Simulation summary

amorphous-phase InGaZnO4, O atom (bonded to 1 In, 1 Ga and 1 Zn; 2.75 Å from the defect) at an O vacancy holding one H (charge -1; as H on metal; the missing O was bonded to 2 Ga and 1 Zn; nearest metals Zn at 1.6 Å, Ga at 1.8 Å, Ga at 1.9 Å, Zn at 3.2 Å and In at 3.3 Å)
functional: r²SCAN
remark: such values missed their lab check; a learned potential made the glass; it may ionize in a larger cell; metals trap two of the electrons, and in HSE06 such forms are almost never as stable as charge +1
oxygen-17 quadrupolar coupling C_Q: 4.62 MHz
EFG asymmetry parameter η: 0.36